First-principles data

Calculations on BiSbF8 (space group P21/m) with r²SCAN and r²SCAN+rVV10 yield a highest polar longitudinal optical phonon frequency of 710 cm-1.
Calculations on hexagonal RbMgF3 (space group P63/mmc) with r2SCAN meta-GGA yield a highest polar longitudinal optical phonon frequency of 535 cm-1.
With r2SCAN meta-GGA, we obtain for SrSc2O4 (space group Cmcm) a highest polar longitudinal optical phonon frequency of 703 cm-1.
With r2SCAN meta-GGA, we obtain for NaLa(SO4)2 (space group P-1) a highest polar longitudinal optical phonon frequency of 1253 cm-1.